Computed values

formula  space group  system  method  remark  result
S2Zr  -  Se at the S position in a sheet, 1 of 24 replaced  HSE  doubtful  calculated maximum gap around the Fermi energy 1.842 eV
CaMgH4  P21/m  (100) surface, 11.5 Å film  GGA-PBE  -  EA 3.20 eV